Calculated properties

a-Si3N4 carrying 4.3 F and 4.3 NH per square nanometre, surface N atom (bonded to H and Si, and to O of the adsorbate; 0.1 Å below the adsorbate-free surface's top heavy atom) beside reacted O2 (split into O (on N) and O (on Si)), coverage 0.86 per nm² by PBEsol ΔSCF on r2SCAN+rVV10 geometries (remark: its lab check passed, but had no case like this; one small patch, and a learned potential made the glass; the surface is metastable, as it has a lower form; other products may be lower) -> N 1s BE (vs. E_vac of the adsorbate-free surface, one-point calibration to experiment) 405.13 eV, N 1s core-level shift with respect to the substrate line 2.19 eV
clean AlN(10-10) surface, surface N atom (bonded to 3 Al, and to Zn of the adsorbate; level with the adsorbate-free surface's top heavy atom) beside the adsorbed product of the step ZnEt2 → ZnEt* + Et*, coverage 1.08 per nm² by HSE06 ΔSCF on r2SCAN+rVV10 geometries (remark: its lab check passed, but had no case like this; the product may have lower forms) -> N 1s BE (vs. E_vac of the adsorbate-free surface, one-point calibration to experiment) 401.15 eV, N 1s core-level shift with respect to the substrate line 0.03 eV
clean TiN(100) surface, surface N atom (bonded to 5 Ti, and to Ti of the adsorbate; level with the adsorbate-free surface's top heavy atom) beside the adsorbed product of the step TiCl3* → TiCl2* + Cl* (earlier: TiCl4 dissociates at its bond to Cl), coverage 0.86 per nm² by RPBE ΔSCF on r2SCAN+rVV10 geometries (remark: its lab check passed, but had no case like this; the product may have lower forms) -> BE(N 1s) relative to the Fermi edge with single-line experimental calibration 397.39 eV, N 1s core-level shift with respect to the substrate line 0.17 eV
hydroxyl-terminated monoclinic HfO2 (-111) (terminal OH: 2.3 nm⁻², bridging OH: 2.3 nm⁻², H2O: 2.3 nm⁻²), N atom (in C8H24N4Ta; bonded to 2 C and Ta; one of 3 alike) of the adsorbed product of the step O-H* + Ta(NMe2)5 → O-Ta(NMe2)4* + HNMe2, coverage 0.76 per nm² by HSE06 ΔSCF on r2SCAN+rVV10 geometries (remark: its lab check passed, but had no case like this; the product may have lower forms) -> N 1s BE (vs. E_vac of the adsorbate-free surface, one-point calibration to experiment) 402.70 eV
bare w-ZnO(10-10), N atom (in C9H17N2Zr; bonded to 2 C and Zr, and to Zn of the surface; one of 2 alike) of the adsorbed product of the step ZrCp(NMe2)3 → Zr(C5H5)(NMe2)2* + NMe2*, coverage 0.75 per nm² by PBEsol ΔSCF on r2SCAN+rVV10 geometries (remark: its lab check passed, but had no case like this; the product may have lower forms) -> N 1s BE (vs. E_vac of the adsorbate-free surface, one-point calibration to experiment) 403.77 eV
structurally distorted (100)-oriented cubic TaN with a bare surface, surface N atom (bonded to 4 Ta, and to Si of the adsorbate; 0.3 Å above the adsorbate-free surface's top heavy atom) beside reacted SiH3Cl (split into SiH2 (on N and Ta), H (on Ta) and Cl (on Ta)), coverage 0.65 per nm² by PBEsol ΔSCF on r2SCAN+rVV10 geometries (remark: its lab check passed, but had no case like this; the thin slab distorts; the surface is metastable, as it has a lower form; the slab is probably too thin, so it may be 0.4 eV off; other products may be lower) -> BE(N 1s) relative to the Fermi edge with single-line experimental calibration 398.03 eV, N 1s core-level shift with respect to the substrate line -0.60 eV
hydroxyl-terminated monoclinic ZrO2 (-111) (terminal OH: 2.3 nm⁻², bridging OH: 2.3 nm⁻², H2O: 2.3 nm⁻²), N atom (in C9H24HfN3; bonded to 2 C and Hf; one of 2 alike) of the adsorbed product of the step O-H* + Hf(NEtMe)4 → O-Hf(NEtMe)3* + HNEtMe, coverage 0.75 per nm² by r2SCAN ΔSCF on r2SCAN+rVV10 geometries (remark: its lab check passed, but had no case like this; the product may have lower forms) -> N 1s BE (vs. E_vac of the adsorbate-free surface, one-point calibration to experiment) 402.00 eV
clean InP(110) surface, N atom (in C6H18N3Ti; bonded to 2 C and Ti, and to In of the surface) of the adsorbed product of the step Ti(NMe2)4 → Ti(NMe2)3* + NMe2*, coverage 0.68 per nm² by HSE06 ΔSCF on r2SCAN+rVV10 geometries (remark: its lab check passed, but had no case like this; the product may have lower forms) -> N 1s BE (vs. E_vac of the adsorbate-free surface, one-point calibration to experiment) 403.51 eV